First-principles data

FeCoNi6B4 (Amm2), at 4 GPa / PBEsol / volume: 8.4 Å³ per atom
MgY2S3 (P-3m1) / PBEsol / lowest optical phonon at the zone centre (negative if imaginary): 125.0 cm⁻¹
ZrZnPbAl (Pmmm) / PBEsol / volume: 19.2 Å³ per atom
ordered Al0.5Ga0.5Te (Cm) / HLE17 / hole mass (harmonic mean over directions): 0.416 m_e
BaTiPb2O6 (F-43m) / SevenNet-0 (machine-learned potential) / volume: 14.3 Å³ per atom
CBr3F (Pnma) / rVV10 / volume: 25.1 Å³ per atom
Pt6FeIr (P-3m1) / MACE-MPA-0 (machine-learned potential) / energy of formation: -0.03 eV per atom
LaCuAl4Ge2 (R-3m) / PET-OMat-S (machine-learned potential) / energy of formation: -0.37 eV per atom